First-principles data

[DD-r2SCAN] baddeleyite-type HfO2, Ti–vacancy defect pair (Ti_{Hf}–V_{O}), on the O site with 3 Hf neighbours at a mean 2.08 Å, net spin 0 μB at charge +2 and 1 μB at charge +1 (remark: such barriers missed their lab check, and real ones can be far lower): Marcus barrier height for electron trapping at the defect with charge +2 = 1.01 eV